Computed values

Calculations on an Ir2Pt(0001) slab (No. 164) (thickness t = 6.7 Å) with HISS (remark: doubtful: it includes the strain energy of another functional's geometry) yield a surface energy σ of 3.31 J m-2.
With r2SCAN meta-GGA, we obtain for a MgPb3S3Se(010) slab (No. 8) (thickness t = 8.2 Å) a surface energy σ of 0.33 J m-2.
With r2SCAN+SOC, we obtain for an In2Al3PAs4(010) slab (No. 8) (thickness t = 8.2 Å) (remark: doubtful: it includes the strain energy of another functional's geometry) a surface energy σ of 0.74 J m-2.
With HISS, we obtain for a Pd4Te(110) slab (No. 114) (thickness t = 3.8 Å) (remark: doubtful: it includes the strain energy of another functional's geometry) a surface energy σ of 1.16 J m-2.